First-principles data

amorphous InGaZnO4 of low density (5.24 g/cm³), O atom (bonded to 1 In and 3 Zn; 3.10 Å from the defect) at an O vacancy holding one H (charge -1; as H on metal; the missing O was bonded to 1 Ga and 2 Zn; nearest metals Zn at 1.6 Å, Ga at 1.7 Å, Zn at 2.1 Å, Zn at 2.8 Å and Zn at 3.7 Å) / DFT (r2SCAN) (remark: such values missed their lab check; a learned potential made the glass; it may ionize in a larger cell; metals trap two of the electrons, and in HSE06 such forms are almost never as stable as charge +1) / NQCC C_Q for ¹⁷O: 1.75 MHz / electric field gradient asymmetry parameter: 0.49